First-principles data

| formula | space group | method | result |
|---|---|---|---|
| ZrNb2Fe9 | R-3m | r2SCAN | states at the Fermi level per eV per atom of its element (Zr 4d) 0.37; states at the Fermi level per eV per atom of its element (Nb 4d) 1.33; states at the Fermi level per eV per atom of its element (Fe 3d) 0.43 |
| NaAt | Fm-3m | r²SCAN+rVV10 | bulk modulus 17 GPa |
| CuNb4Te2Se6 | C2/m | r²SCAN+rVV10 | states at the Fermi level 0.45 per eV per atom |
| Rb5TcO4F2 | Amm2 | r2SCAN | energy above hull 20 meV/atom; cohesive energy 4.01 eV/atom; density 3.89 g/cm³ |
| Sr2NiSbO6 | C2/m | r²SCAN+U | quadrupole coupling size (Ni) 8.70 MHz; highest NQR line (Ni) 4.35 MHz; field gradient Vzz (Sb) -9.74 ×10²¹ V/m²; field gradient's asymmetry (Sb) 0.09; quadrupole coupling size (Sb) 128 MHz; highest NQR line (Sb) 38.3 MHz |
| EuIr2Ge2 | I4/mmm | r2SCAN | field gradient Vzz (Eu) -11.1 ×10²¹ V/m²; field gradient's asymmetry (Eu) 0.00; quadrupole coupling size (Eu) 243 MHz; highest NQR line (Eu) 72.8 MHz; field gradient Vzz (Ge) 4.91 ×10²¹ V/m²; field gradient's asymmetry (Ge) 0.00 |
| YRh2GaGe | I4mm | r2SCAN | interband ε2 (0.5 eV) 26; interband ε2 (0.75 eV) 30; interband ε2 (1 eV) 27; interband ε2 (1.25 eV) 23; interband ε2 (1.5 eV) 20; interband ε2 (2 eV) 17 |
| ZrFeSi | Pnma | r2SCAN | states at the Fermi level per eV per atom of its element (Zr 4d) 0.28; states at the Fermi level per eV per atom of its element (Fe 3d) 0.37; states at the Fermi level per eV per atom of its element (Si 3p) 0.058 |
| LaNi2Ga2 | I4/mmm | r2SCAN | electrons per atom (filled shells, La 5d) 2.2; band centre from the Fermi level (filled shells, La 5d) -2.43 eV; electrons per atom (filled shells, La 4f) 0.2; band centre from the Fermi level (filled shells, La 4f) -1.57 eV; electrons per atom (filled shells, Ni 3d) 8.8; band centre from the Fermi level (filled shells, Ni 3d) -1.82 eV |
| Hf3Rh2Pd | Cmmm | r2SCAN | interband ε2 (0.5 eV) 77; interband ε2 (0.75 eV) 33; interband ε2 (1 eV) 21; interband ε2 (1.25 eV) 13; interband ε2 (1.5 eV) 10; interband ε2 (2 eV) 8.5 |
| MgSc2F8 | C2/m | r²SCAN shifted to the HSE06 gap | onset of direct absorption at 1 per μm 8.96 eV; theoretical onset above band gap 0.25 eV; onset of direct absorption at 10 per μm 9.04 eV; direct absorption at 589 nm 0.00 per μm; efficiency of an ideal solar cell 0.5 μm thick by direct absorption 0.0 % |
| Ba2PdInO6 | Fm-3m | r2SCAN | magnetisation 0.084 T; spin polarisation at Fermi level -99 % |
| MgNi2Al | P4/mmm | r2SCAN | formation energy -0.41 eV per atom |
| Cs2K3TlCl6 | C2/m | r²SCAN+rVV10 | nearest neighbours (K–Cl) 3.09 Å; nearest neighbours (Tl–Cl) 3.27 Å; nearest neighbours (Cs–Cl) 3.36 Å |
| Cs2KTmF6 | Fm-3m | r2SCAN | mean electron effective mass 0.48 electron masses |
| C18H32N4O4 | P-1 | r²SCAN + SOC | valence spin splitting 0.00 meV; valence spin splitting coefficient α 0.00 eV Å; conduction spin splitting 0.00 meV; conduction spin splitting coefficient α 0.00 eV Å |
| HfZn5 | P-62m | r2SCAN | wavelength (dip in reflectance) 410 nm; reflectance (dip in reflectance) 47 % |
| In4GeSe4 | Pa-3 | r²SCAN+rVV10 | mean Bader basin volume (In) 21.9 Å³; mean Bader basin volume (Ge) 28.0 Å³; mean Bader basin volume (Se) 33.1 Å³ |
| CrRu6Al5 | Cmmm | r2SCAN | resistivity times mean free path along worst axis 15.1 ×10⁻¹⁶ Ω m² |
| Rb2Te2 | P-62m | HSE06 | theoretical band gap 1.20 eV |
| MnIrCuGa | F-43m | r2SCAN | largest spin moment within a sphere 3.71 μB |
| Rb5OIBr2 | Immm | r²SCAN+rVV10 | mean Bader basin volume (Rb) 29.3 Å³; mean Bader basin volume (O) 19.8 Å³; mean Bader basin volume (I) 63.8 Å³; mean Bader basin volume (Br) 47.8 Å³ |
| YIr2P2 | P4/nmm | r2SCAN | formation energy -1.10 eV per atom |
| PdAu2Ga8 | C2/m | r2SCAN | interband ε2 (3 eV) 12; interband ε2 (5 eV) 4.3 |